## Ru(CO)₄ adsorbed on NH-precovered Ru(0001) with 7.9 NH per nm², periodic surface cell of 1.02 square nanometres
RPBE//rev-vdW-DF2 results
remark: the same calculation in rev-vdW-DF2 missed its lab check on clean surfaces; a ligand is bound by another atom than usual; the layer rearranges into a higher form than its reference, and a lower one may exist; an adsorbed state may be short-lived; it may split as it lands
change in adsorption energy from the clean surface (positive if weaker): 1.31 eV

## Rh(EtCp)(chd) adsorbed on Rh(211) precovered with 7.9 NH per nm², 1.78 nm² cell, chd: 1,3-cyclohexadiene
rev-vdW-DF2 results
remark: this method missed its lab check on clean surfaces; an adsorbate's ring lies on the surface, and has nearly left its metal; it binds differently on the clean surface
change in adsorption energy from the clean surface (positive if weaker): 2.59 eV

## MoO₂F₂* on O-precovered Mo(110), 10.7 O nm⁻², periodic surface cell of 1.12 square nanometres
RPBE//rev-vdW-DF2 results
remark: the same calculation in rev-vdW-DF2 missed its lab check on clean surfaces; the layer rearranges into a higher form than its reference, and a lower one may exist; it may split as it lands; the layer has a lower arrangement that the search missed
change in adsorption energy from the clean surface (positive if weaker): 1.73 eV

## Ir(CH₂CHCH₂)₃ adsorbed on CH₃C-precovered Ir(111) with 5.0 CH₃C per nm², periodic surface cell of 1.61 square nanometres
optB88-vdW//rev-vdW-DF2 results
remark: the same calculation in rev-vdW-DF2 missed its lab check on clean surfaces; it binds differently on the clean surface
change in adsorption energy from the clean surface (positive if weaker): 0.64 eV